Simulation summary

Task: estimate the DFT (r2SCAN) result for Ti4Rh3Pd2 (C2/m).
Answer: Ti–Rh nearest-neighbor distance 2.45 angstrom and Ti–Pd nearest-neighbor distance 2.64 angstrom

Q: What does DFT (r2SCAN) give for La3Ni2Zn9 (Immm)?
A: The ε″ (interband, 0.5 eV) is 101, the ε″ (interband, 0.75 eV) is 70, the ε″ (interband, 1 eV) is 48, the ε″ (interband, 1.25 eV) is 32, the ε″ (interband, 1.5 eV) is 23 and the ε″ (interband, 2 eV) is 20.